DFT results

| crystal | symmetry | method | formation energy [eV per atom] |
|---|---|---|---|
| tetragonal Na₂Tl₄PbBi | I4/mmm | PBEsol | -0.11 |
| Bi2Mn3Se6 | C222 | r2SCAN+rVV10 | -0.60 |
| monoclinic Mn₂Hf₃Ta₂O₁₃ | C2/m | PBE | -2.78 |
| tetragonal Ba₃Pd₂O₄Br₂ | I4/mmm | HSE06 | -1.86 |
| GePN3 | Cc | r2SCAN | -0.27 |
| CrMo2S4 | C2/m | r2SCAN+rVV10 | -0.90 |
| monoclinic Ba₄CuO₅ | P2₁/m | r2SCAN | -2.34 |
| hexagonal Ta₂Cr₃Si | P6₃/mmc | r2SCAN | -0.28 |
| VMo2P | P42/mmc | r2SCAN | -0.38 |
| cubic Ni₃InH | Pm3̄m | r2SCAN | -0.14 |
| trigonal ThBe₂C₂ | P3̄m1 | r2SCAN | -0.12 |
| tetragonal BaMg₅As₄ | I4̄m2 | HSEsol | -0.87 |